Ge dangling bond (backed by two O and one Ge) with P in place of the Ge near the interface of GeO2 on Ge(001) (model 2), 1.2 Å into the amorphous GeO2 from interface 1 by r2SCAN (remark: one site in one model; shallow levels aren't counted) -> stable charge across the gap of Ge 0.00 e
a regular Ge-Si bond near the interface of SiO2 on Ge(001), 0.2 Å into the amorphous SiO2 from interface 2, at a site bonded to 2 Ge + 1 O + 1 Si by r2SCAN (remark: one site in one model; shallow levels aren't counted; a lower state of another sort isn't counted) -> stable charge across the gap of Ge 0.00 e